crystal; space group; case; theory; result
Ba3GeO (2 1 1); Pm-3m; -; r2SCAN+rVV10; E_vac − E_F 2.20 eV
GeSi3C4; I-42m; (110) surface; DFT-r2SCAN; surface energy γ 3.09 J/m²